DFT results

According to DFT (r2SCAN), a (100)-oriented SrBi4Nb2O11Te surface (Pmc21, No. 26) has a γ_surf of 0.40 J/m2.
At the r2SCAN+U level, Mn4Ti3Ge2O18 (C2/m, No. 12) shows a bulk modulus of 180 GPa.
At the hybrid DFT (HSE06) level, Zn4In2As3I5 (Cmm2, No. 35) shows a theoretical direct band gap of 1.84 eV.
According to strained cells' stresses (r2SCAN), MgCdSb2 (P212121, No. 19) (temperature: 900, bands: hse06, carriers: holes, doping: 19) has a P-wave modulus M as provided to AMSET of 72 GPa.